When the reaction N-H* + TiCl4 → N-TiCl3* + HCl at a full inhibitor layer of acetic acid (bound by AcOH + NH2* → C2H3O2* + NH3; 4.3 per nm²), less one molecule per cell, on a-Si₃N₄ with an areal density of 4.3 per nm² for NH₂ and 4.3 per nm² for NH (in-plane cell area 1.16 nm², pressure of the gas 10 Pa) is calculated with transition-state theory on r2SCAN+rVV10 (remark: not checked against measurements; its edge-sharing tetrahedra may be unusually reactive; one patch of a glass that a learned potential made; the slab has a lower form; with estimated vibrations), the log10 of the net turnover frequency in s⁻¹ at 150 °C, neglecting competing reactions is -2.1, the log10 of the net turnover frequency in s⁻¹ at 250 °C, neglecting competing reactions is 0.7 and the log10 of the net turnover frequency in s⁻¹ at 350 °C, neglecting competing reactions is 1.4. When the elementary step CH₃C(O)NCH₂* + O* → CH₃C(O)NCH* + OH* on Ir(111) is calculated with rev-vdW-DF2 (remark: not checked against measurements), the energy of reaction with all species adsorbed separately is 0.47 eV. When the band of the symmetric C-H stretch of CH3 bonded to N (2 modes per cell) at the reacting site after the step O-H* + SiMe2(NMe2)2 → O-SiMe(NMe2)2* + CH4 on a-SiO₂ (4.1 OH/nm²) (1.5 nm² surface cell) is calculated with r2SCAN+rVV10 (remark: such values missed their lab check in r2SCAN+rVV10; one small patch, and a learned potential made the glass; the product may have lower forms), the harmonic vibrational frequency (intensity-weighted average) is 2976 cm-1, the anharmonic wavenumber estimated from a Morse potential is 2841 cm-1 and the harmonic frequency ω of the deuterated analog (D for H) is 2145 cm-1. When heavily doped InGaZnO₄ (R3m) in which 1.4×10²¹ tungsten atoms per cm³ replace 11.1% of the indium atoms (crystal with separate Ga and Zn layers, neutral dopants in a periodic supercell, undoped r2SCAN lattice parameters, Cs site symmetry, without SOC) is calculated with TASK on r2SCAN geometries (remark: not checked against measurements; dopant states pin the Fermi level, so the carrier count is an estimate), the CBM weight on W is 14 % and the energy of the minority-spin conduction band edge relative to the majority-spin edge is 0.181 eV. We ran LAK on r2SCAN geometries on an O atom (bonded to 1 In, 1 Ga and 1 Zn; to 2 In, 1 Ga and 1 Zn without the defect; 3.10 Å from the defect) at an O vacancy (charge +2; the missing O was bonded to 1 In, 1 Ga and 1 Zn; nearest metals Zn at 2.1 Å, In at 2.5 Å, Ga at 3.0 Å, Ga at 3.1 Å and Ga at 3.5 Å) in amorphous InGaZnO₄ generated with a cooling rate of 270 K/ps (remark: such values missed their lab check; a learned potential made the glass) and found that its oxygen-17 quadrupolar coupling C_Q is 5.52 MHz. We ran r2SCAN-D4//PBE0-D3(BJ) on the gas-phase reaction TeCl(NEt2) → TeCl + NEt2 (remark: not checked against measurements; spin-orbit coupling is treated only roughly) and found that its bond dissociation enthalpy at 298 K is 174.0 kJ/mol. When the hop of a host Au atom into an adjacent Au vacancy in AlAu (space group P2₁/m, No. 11) (hop of 3.1 Å on the Au sublattice from Wyckoff position 2e (closest atom Al, 2.61 Å) to 2e (closest atom Al, 2.59 Å), Δr = (-0.12, 0, -0.48) in reduced coordinates of the β = 92° cell) is calculated with PBEsol + a wind-force scattering model (remark: the same calculation in r2SCAN missed its lab check), the electron-wind parameter K = ρZ_wind for I ∥ jump vector, counted negative when the wind drives the atom along the electron flow is -57 μΩ cm. When an adlayer of CH2CHCHCH2 on Ru(10-15) (1.35 nm² cell) is calculated with rev-vdW-DF2, the average E_ads at 0.7 adsorbates/nm², negative for exothermic adsorption is -3.16 eV, the average E_ads at 1.5 adsorbates/nm², negative for exothermic adsorption is -2.99 eV, the average E_ads at 2.2 adsorbates/nm², negative for exothermic adsorption is -2.68 eV, the average E_ads at 3.0 adsorbates/nm², negative for exothermic adsorption is -2.44 eV, the average E_ads at 3.7 adsorbates/nm², negative for exothermic adsorption is -2.16 eV and the average E_ads at 4.4 adsorbates/nm², negative for exothermic adsorption is -1.75 eV.